Computed values

We ran r2SCAN on an additional Ar atom in a-Ti₃₅Al₁₅N₅₀ (in one cell, at the most stable site, with nearby atoms N 2.80, Al 2.87, N 3.03, N 3.04, Al 3.06, N 3.09, Al 3.11, Ti 3.14, N 3.15, N 3.17, Ti 3.32, Ti 3.43, Ti 3.74, Ti 4.02 Å away) (remark: a most stable site has a host atom moved to another place, and a lower one may have been missed; a learned potential made the glass) and found that its net Bader charge of the argon atom is -0.09 e, its approx. partial volume V_Ar is 2.7 Å3 and its maximum host-atom displacement d_max (found for nitrogen) is 3.48 angstrom.

When a neutral B atom on In's site in clean In-adatom InN(0001)-(2×2) surface (lateral cell area of 1.30 nm²) is calculated with r2SCAN+rVV10 (remark: includes a rearrangement of the surface), the mean length of the B atom's bonds to the host (in an adatom's place) is 2.08 Å and the mean length of the B atom's bonds to the host (in the top atomic layer (a site that bears an adatom)) is 1.53 Å.

We ran PBEsol on HSE06 geometries on a pair made of a Si substitutional on Al and a Ga substitutional on Al in alpha-aluminium oxide (charge 0, spin 1/2, about C3 symmetry, nucleus: Al with 6 O at 1.84 to 2.01 Å, 3.31 Å from the atom with the most spin, mean of 3 alike) (remark: this charge is never the stable one) and found that its e²qQ/h of ²⁷Al is -4.95 MHz and its spin-up minus spin-down electron count in the atom's Voronoi cell is 0.002 electrons.

When SiH₂Cl₂* → SiH₂Cl* + Cl* on Ni/Si-terminated NiSi(111) with 8.6 preadsorbed CO per nm² (lateral cell area: 1.16 nm²) is calculated with RPBE//rev-vdW-DF2 (remark: not checked against measurements; the surface itself rearranges; the layer rearranges into a higher form than its reference, and a lower one may exist), the energy change of the surface reaction, each species adsorbed on its own is 0.23 eV.

We ran rev-vdW-DF2 on SiH4 adsorbed on Si-terminated CoSi2(111) precovered with 2.7 Me-amd per nm² (1.49 nm² cell, Me-amd: N,N'-dimethylacetamidinate) (remark: this method missed its lab check on clean surfaces; the layer rearranges into a lower form than its reference; the layer has a lower arrangement that the search missed; the clean surface's cell may differ in width) and found that its ΔE_ads relative to the clean surface (positive = weaker adsorption) is -0.21 eV.

We ran r2SCAN+rVV10//rev-vdW-DF2 on N₂O(ads) → N₂(ads) + O(ads) on Me-amd-precovered (3.1 nm⁻²) Ru(0001) (1.59 nm² cell, Me-amd: N,N'-dimethylacetamidinate) (remark: the same calculation in rev-vdW-DF2 missed its lab check on clean surfaces' barriers; the saddle has no imaginary mode on a rigid slab; the saddle is mainly another motion than the bond's breaking; the clean surface's cell may differ in width) and found that its ETS(covered) − ETS(clean), both relative to the gas phase is 0.20 eV.

When a surface O atom (bonded to 2 H and Zn; donating 2 H bonds to O; 0.6 Å above the adsorbate-free surface's top heavy atom) beside reacted SiH2Cl2 (split into ClH2Si (on O) and Cl (on Zn)) on hydroxylated wz-ZnO(0001) (5.6 μ-OH nm⁻²) (at a coverage of 0.92/nm²) is calculated with r2SCAN on r2SCAN+rVV10 geometries (remark: the slab has an unscreened polarization field; other products may be lower), the net Bader charge of the oxygen atom in the ground state is -1.35 e and the Bader charge on O in the core-hole state, including the charge of the hole is -0.87 e.

When a Si atom (bonded to 4 O, and to O of the surface) of intact adsorbed Si(OEt)4 on clean m-ZrO₂(1̄11) (at a coverage of 0.75/nm²) is calculated with PBEsol ΔSCF on r2SCAN+rVV10 geometries (remark: its lab check passed, but had no case like this), the Si 2p3/2 binding energy (referenced to the vacuum level of the adsorbate-free surface, calibrated to one measured line) is 107.79 eV.

We ran PBEsol ΔSCF on r2SCAN+rVV10 geometries on a C atom (in C2H6AlO; bonded to 3 H and C) of the adsorbed product of the step O-AlEt2* + H2O → O-AlEt(OH)* + C2H6 (earlier: AlEt3 monomer binds at O-H and loses Et as C2H6) on InGaZnO₄ (amorphous, 6.9 surface OH per nm²) (at a coverage of 0.86/nm²) (remark: its lab check passed, but had no case like this; one small patch, and a learned potential made the glass; the surface is metastable, as it has a lower form; the product may have lower forms) and found that its C 1s binding energy (referenced to the vacuum level of the adsorbate-free surface, calibrated to one measured line) is 289.17 eV.

When a pair made of a N interstitial and a B substitutional on Al in wurtzite aluminium nitride (charge +2, spin 1/2, about Cs symmetry, nucleus: B with 3 N at 1.45 to 1.47 Å, part of the defect, 1.45 Å from the atom with the most spin) is calculated with HSE06 (remark: in a test radical the isotropic part was over 25% off the all-electron value), the a_iso(¹¹B) is -21.3 MHz and the axial part b of the boron-11 hyperfine tensor (where A∥ = a + 2b) is 2.41 MHz.

When the recoil ejection of H from the surface of Ge(110):H (1 H on each outermost Ge) (outermost H atom with 1 H-Ge bond to the surface, recoil along the outward surface normal, 1.36 nm² cell, 0 K) is calculated with r2SCAN+rVV10 on r2SCAN geometries (remark: the same calculation in r2SCAN missed its lab check on differences between elements' cohesive energies), the ΔE for removal of neutral H to infinity (all atoms frozen) is 3.16 eV.

When the gas-phase dissociative ionization e⁻ + AlCl2(iPr-amd) → AlCl(iPr-amd) + Cl⁺ + 2 e⁻ (iPr-amd: N,N'-diisopropylacetamidinato) is calculated with B2GP-PLYP-D3(BJ)//ωB97X-D3(BJ) (remark: not checked against measurements), the thermodynamic threshold energy at 0 K is 18.25 eV.